fluorite-type CoSi2 | r2SCAN | γ_min for Γ-point modes with ω > 50 cm⁻¹: 1.94 | Gruneisen parameter of the highest-frequency Gamma-point phonon: 1.94 | pressure coefficient of the highest zone-center phonon frequency: 3.43 cm⁻¹ per GPa | maximum zone-center phonon frequency without the nonanalytic correction: 347 cm-1 | Raman pressure coefficient ∂ω/∂p (highest-frequency Raman line): 3.60 cm⁻¹ per GPa | bulk modulus from hydrostatic compression: 197 GPa